First-principles data

1. GaSb (F-43m) with Cd on 1.56% of the Ga sites (2.7×10²⁰ cm⁻³), periodic array of neutral dopants, at the undoped r2SCAN+rVV10 lattice, no spin-orbit coupling: r2SCAN (remark: the same calculation in HSE06 missed its lab check) rise of the absorption edge 0.277 eV, optical effective mass of the holes 0.312 m_e, unscreened plasma energy 1.10 eV
2. silicon (100) surface in the 2×1 reconstruction with one hydrogen atom at each end of every dimer, etch step (*Si)2(*SiH)SiBr + HBr(g) → (*Si)(*SiH)SiBr2 + *SiH (HBr breaking the Si-Si back bond), supercell cross-section 1.18 nm²: rev-vdW-DF2//r2SCAN+rVV10 (remark: not checked against measurements) adsorption energy before reaction (negative if bound) -0.20 eV, reaction energy (from the separated reactants to the product) -0.08 eV
3. gas-phase ligand exchange between SiHI2CH3 and Al(CH3)3 to form SiI2(CH3)2 and AlH(CH3)2: ωB97M-V//ωB97X-D3(BJ) Eckart tunneling factor at the highest transition state (100 °C) 1, Eckart tunneling factor at the highest transition state (200 °C) 1, Eckart tunneling factor at the highest transition state (300 °C) 1, Eckart tunneling factor at the highest transition state (400 °C) 1
4. an O vacancy with added H near the interface of Al2O3 on Al0.25Ga0.75N(0001), 0.8 Å into the amorphous Al2O3 from interface 1, the Ga face, (0001), of Al0.25Ga0.75N against Al2O3: r2SCAN (remark: one site in one model; a nearby site is lower; a lower state of another sort isn't counted; a lower structure may be missing; not checked against measurements) binding energy (positive if bound) relative to interstitial H 4.8 Å into the amorphous Al2O3 (Fermi level at mid-gap of Al0.25Ga0.75N) 0.30 eV
5. amorphous InGaZnO_x (In/Ga/Zn molar ratio 2/1/2), H atom (of a hydroxyl; nearest O at 1.011 and 1.61 Å; its O has Zn at 2.03 Å (which has 4 O), In at 2.15 Å (6 O), In at 2.29 Å (6 O)) at interstitial H (charge +1; as a hydroxyl; nearest metals In at 2.6 Å, Zn at 2.7 Å, In at 2.7 Å, Ga at 2.7 Å and In at 3.0 Å): HSE06 on r2SCAN geometries (remark: such values missed their lab check, which had only other elements; a learned potential made the glass) quadrupole coupling C_Q of ²H 0.172 MHz, field-gradient asymmetry η 0.04
6. a-InGaZnO4 with OH coverage of 6.9 nm⁻², F atom (in F4W; bonded to W) of the adsorbed product of the step O-H* + O-WF5* → (O)2WF4* + HF (earlier: WF6 binds at O-H and loses F as HF), at a coverage of 0.86/nm²: r2SCAN ΔSCF on r2SCAN+rVV10 geometries (remark: not checked against measurements; one small patch, and a learned potential made the glass; the surface is metastable, as it has a lower form; the product may have lower forms; less sure, as electrons probably drifted into a level that the hole pulls down) core-level F 1s binding-energy shift (relative to F bonded to W in gaseous WF6) -2.82 eV, final-state (screening) part of the F 1s shift (relative to F bonded to W in gaseous WF6) -1.20 eV
7. gas-phase ion-pair formation e⁻ + BH(tBu)2 → BH(tBu)⁺ (rearranged) + tBu⁻ + e⁻: ωB97M-V//ωB97X-D3(BJ) (remark: not checked against measurements) thermochemical threshold energy at 0 K 9.84 eV
8. hexagonal lanthanum(III) oxide, Hf dopant on a La site neighboring a F dopant on an O site (Hf_La–F_O), charge -1, spin 1/2, on the O site with 6 La at a mean 2.73 Å, about C1 symmetry, nucleus: F with 5 La at 2.59 to 2.95 Å and 2 O at 2.92 to 2.97 Å, part of the defect, 2.76 Å from the atom with the most spin: HSE06 (remark: the cell is far too small for this state) net spin on the atom (in its Voronoi cell) 0.002 electrons
9. Al7 In1 N8 in No. 8, Li dopant on an In site (Li_In), chemically ordered alloy: HSE06 (remark: a further charge may be stable) lowest stable charge -2 e
10. GaEt3 adsorbed on fluorinated bixbyite Y2O3(111), with 3.1 bridging F per nm², undissociated, 0.52 molecules/nm²: ωB97M-V//r2SCAN+rVV10 (remark: not checked against measurements) adsorption energy (negative if bound) -1.99 eV
11. non-crystalline Ga-Zn oxide of metal composition Ga:Zn = 1:2, Ga atom (bonded to 4 O; 3.72 Å from the defect) at an O vacancy (charge +2; the missing O was bonded to 1 Ga and 3 Zn; nearest metals Zn at 2.3 Å, Zn at 2.4 Å, Zn at 2.7 Å, Ga at 3.0 Å and Ga at 3.5 Å): LAK on r2SCAN geometries (remark: such values missed their lab check; a learned potential made the glass) quadrupole coupling C_Q of ⁷¹Ga -20.0 MHz
12. amorphous In-Ga oxide (In:Ga = 3:1), O atom (bonded to 3 In and 1 Ga; 2.74 Å from the defect) at interstitial H (charge -1; as a hydroxyl; nearest metals Ga at 2.3 Å, Ga at 2.4 Å, In at 2.8 Å, In at 3.0 Å and In at 3.1 Å): LAK on r2SCAN geometries (remark: such values missed their lab check; a learned potential made the glass; it may ionize in a larger cell; metals trap two of the electrons, and in HSE06 such forms are almost never as stable as charge +1) quadrupole coupling C_Q of ¹⁷O 3.21 MHz